* Y3CoO6 (space group Cmc21), (221) surface: r2SCAN (remark: may be polar) surface energy 1.05 J/m2
* LaTh2Si6 (space group I41/amd), (001) surface: r2SCAN surface energy 0.88 J/m2
* Ca2AuSi2 (31-2) surface (space group No. 12): r2SCAN surface energy 0.91 J/m2
* cubic KSnCl3 (310) surface: r²SCAN+rVV10 (remark: perhaps lowered by a distortion) surface energy 0.04 J/m2